Q: What does r²SCAN give for full-Heusler Fe<sub>2</sub>GaV ((001) plane strained biaxially by -0.75%)?
A: The lowest zone-centre optic mode frequency (negative when imaginary) is 230.6 cm⁻¹.

Q: What does r²SCAN give for Pt<sub>10</sub>GaSn [#2]?
A: The average bond length from Ga to its 12 closest atoms is 2.779 angstrom.

Task: estimate the HSE06 result for B5N2As3 [Imm2].
Answer: calculated bandgap 0.74 eV

Task: estimate the PET-OMAD-S (machine-learned potential) result for Al3NP2 [P63mc].
Answer: heat of formation -0.59 eV atom⁻¹

Task: estimate the r²SCAN result for two-layer pseudowollastonite (CaSiO<sub>3</sub>) (ε_[001] = +2.4%, uniaxial).
Answer: ΔE vs. the undeformed cell 2.861 meV atom⁻¹ and uniaxial stress (tension positive) 2.937 GPa

Q: What does r²SCAN give for MgFeO<sub>4</sub> [#30]?
A: The net magnetization is 0.33 Bohr magnetons per atom.

Q: What does rVV10 give for HfZr<sub>3</sub>F<sub>8</sub> [#160]?
A: The lowest zone-centre optic mode frequency (negative when imaginary) is 132.2 cm⁻¹.

Q: What does HSE06 give for Ga3AlP3Sb [Amm2]?
A: The mean atomic volume is 22.4 Å³/atom.

Q: What does HSE06+BSE give for CsRb<sub>2</sub>BiF<sub>6</sub> [#146]?
A: The electron–hole binding energy of the lowest direct excitonic state is 1.975 eV, the lowest optically allowed excitonic transition energy is 4.297 eV and the n<sub>BSE</sub>(589 nm) is 1.621.

Q: What does r²SCAN give for HfLiZn [#187] (keeping the HfCuZn lattice)?
A: The resistivity–mean free path product in the basal plane is 12.84 10⁻¹⁶ Ω m² and the ρλ figure of merit for c-axis transport is 6.629 10⁻¹⁶ Ω m².

Task: estimate the vdW-DF3-opt1 result for H5NI2 [Imm2].
Answer: calculated smallest direct gap 3.549 eV

Task: estimate the r²SCAN result for Mg<sub>5</sub>S<sub>3</sub>SeTe [#44] (at 0.5 GPa).
Answer: lowest zone-centre optic mode frequency (negative when imaginary) 49.72 cm⁻¹, ε<sub>∞</sub> (isotropic average) 4.175 and long-wavelength refractive index n<sub>∞</sub> averaged over polarisation directions 2.043

Q: What does PBEsol give for Si<sub>3</sub>C<sub>2</sub>Ge [#8]?
A: The average DOS within approximately ±0.4 eV of the Fermi level is 0.182 states/eV per atom and the maximum zone-centre phonon frequency ω<sub>max</sub> of the modelled cell is 879.0 cm⁻¹.

Task: estimate the PBEsol result for MoIr2Ga [P4/mmm].
Answer: Debye temperature derived from elastic moduli 395.5 K

Q: What does PBEsol give for PtSnTe<sub>3</sub>S [#156]?
A: The average DOS within approximately ±0.2 eV of the Fermi level is 0.507 states/eV per atom.

Q: What does LDA give for RhIn<sub>6</sub> [#123]?
A: The average DOS within approximately ±0.2 eV of the Fermi level is 0.488 states/eV per atom.

Task: estimate the PBEsol result for KVOBr<sub>3</sub>Cl [#1] ((001) plane strained biaxially by +0.75%) (remark: doubtful).
Answer: ε<sub>∞</sub> (isotropic average) 4.938 and long-wavelength refractive index n<sub>∞</sub> averaged over polarisation directions 2.222

Task: estimate the vdW-DF-cx result for HfSeH<sub>2</sub> [#160] (remark: doubtful).
Answer: orientationally averaged effective hole mass (harmonic average) 0.062 m₀

Task: estimate the PBEsol+D3 result for antifluorite Li<sub>2</sub>O (ε_[110] = +1.6%, uniaxial).
Answer: ΔE vs. the undeformed cell 0.991 meV atom⁻¹ and uniaxial stress (tension positive) 2.492 GPa

Task: estimate the PBEsol result for CdHg<sub>2</sub>Se<sub>2</sub>Te [#44].
Answer: lowest zone-centre optic mode frequency (negative when imaginary) 22.46 cm⁻¹

Q: What does HSE12s give for Zr<sub>3</sub>S<sub>4</sub>Te<sub>2</sub> [#156] ((0001) plane strained biaxially by -1%)?
A: The average DOS within approximately ±0.2 eV of the Fermi level is 0.168 states/eV per atom.

Q: What does r2SCAN+D3(BJ) give for 1T-VSe<sub>2</sub> ((0001) plane strained biaxially by +1.6%)?
A: The strain perpendicular to the (0001) plane is -2.014 %.

Task: estimate the AM05 result for Cu<sub>4</sub>TiTe<sub>2</sub>S<sub>2</sub> [#42].
Answer: heat of formation -0.31 eV atom⁻¹

Q: What does rVV10 give for ScInSb<sub>2</sub>S<sub>6</sub> [#160] ((0001) plane strained biaxially by -3%)?
A: The mean atomic volume is 23.0 Å³/atom.

Q: What does PBEsol+DMFT give for TaVNi6 [Cmmm]?
A: The long-time d-shell moment in the paramagnet (maximum over sites) is 0.355 μB, the highest instantaneous on-site magnetic moment of the d electrons is 1.928 μB and the quasiparticle mass enhancement is 1.372.

Task: estimate the r²SCAN result for ReAlGe [#129] (remark: without LO-TO splitting).
Answer: ω<sub>max</sub>(Γ) 423 cm⁻¹

Q: What does r²SCAN give for BaSrAgBi [F-43m] (+3% biaxial strain in the (111) plane)?
A: The ΔE vs. the undeformed cell is 10.57 meV atom⁻¹ and the avg. in-plane stress (+ = tension) is 1.559 GPa.

Task: estimate the PBEsol result for RbTl<sub>2</sub>NbSe<sub>4</sub> [#121].
Answer: static k value 15.4

Q: What does PBEsol give for Rb<sub>2</sub>PdF<sub>2</sub>IBr [#6]?
A: The mean atomic volume is 28.2 Å³/atom.

Q: What does PET-MAD-S 1.6 (machine-learned potential) give for GeSi3 [Cmcm]?
A: The mean atomic volume is 20.7 Å³/atom.

Task: estimate the optPBE-vdW result for Zr<sub>2</sub>NbCo<sub>2</sub> [#71].
Answer: mean atomic volume 17.1 Å³/atom

Task: estimate the r²SCAN result for Na2NiPd2 [C2/m] (remark: doubtful).
Answer: mean atomic volume 19.5 Å³/atom